{"compound": "CuLa₃Ge₂", "space_group": "Pnma, No. 62", "method": "r²SCAN", "G [GPa]": 35, "modulus of elasticity [GPa]": 88}
{"compound": "zinc-blende BSb", "method": "r²SCAN", "G [GPa]": 92, "modulus of elasticity [GPa]": 213}
{"compound": "GaYb₂Si₂", "space_group": "P4/mbm, No. 127", "method": "r²SCAN", "G [GPa]": 54, "modulus of elasticity [GPa]": 128}
{"compound": "Re₂Lu₅C₇", "space_group": "Cmmm, No. 65", "method": "r²SCAN", "G [GPa]": 111.2, "modulus of elasticity [GPa]": 276}
{"compound": "CsSbS2", "space_group": "Cm", "method": "r2SCAN+rVV10", "G [GPa]": 14.5, "modulus of elasticity [GPa]": 37}
{"compound": "GeF₃", "space_group": "P-1, No. 2", "method": "r²SCAN", "G [GPa]": 18, "modulus of elasticity [GPa]": 42}
{"compound": "TaCuLi₂Se₄", "space_group": "P-42m, No. 111", "method": "r²SCAN", "G [GPa]": 8, "modulus of elasticity [GPa]": 21}
{"compound": "AuNa₃Te₂", "space_group": "Ibam, No. 72", "method": "r2SCAN+rVV10", "G [GPa]": 7.3, "modulus of elasticity [GPa]": 19.5}
{"compound": "Dy2OS2", "space_group": "Pnma", "method": "r²SCAN", "G [GPa]": 40, "modulus of elasticity [GPa]": 104}
{"compound": "Zr2Pt2GaBi", "space_group": "P-4m2", "method": "r²SCAN", "G [GPa]": 59, "modulus of elasticity [GPa]": 156}
{"compound": "LuSF", "space_group": "P2₁3, No. 198", "method": "r²SCAN", "G [GPa]": 43, "modulus of elasticity [GPa]": 112}
{"compound": "MgBa₂F₆", "space_group": "I4/mmm, No. 139", "method": "r²SCAN", "G [GPa]": 37, "modulus of elasticity [GPa]": 94}